First-principles data

- *CCHCH(O)CHCHC → *CCHCHC(O)CHC + *H over Ru(10-15): harmonic transition-state theory on optB88-vdW//rev-vdW-DF2 (remark: the same calculation in rev-vdW-DF2 missed its lab check on barriers) lg(k_fwd/s⁻¹) at 200 °C 4.4, lg(k_fwd/s⁻¹) at 300 °C 6.0, lg(k_fwd/s⁻¹) at 400 °C 7.2, log10(k_rev/s⁻¹) at 300 °C, per site at unit coverages -1.4
- the reaction Mo(CH2CHCH2)4* + O* → Mo(CH2CHCH2)3* + CH2CH(CH2)O* on Mo(110): harmonic transition-state theory on optB88-vdW//rev-vdW-DF2 (remark: the same calculation in rev-vdW-DF2 missed its lab check on barriers; only an estimate, as no saddle converged) log₁₀(k1/s⁻¹), forward step, per site with θ = 1 for each adsorbed reactant, T = 200 °C -12.0, log₁₀(k1/s⁻¹), forward step, per site with θ = 1 for each adsorbed reactant, T = 300 °C -7.9, log₁₀(k1/s⁻¹), forward step, per site with θ = 1 for each adsorbed reactant, T = 400 °C -5.0, log10(k_rev/s⁻¹) at 300 °C, per site at unit coverages -26.8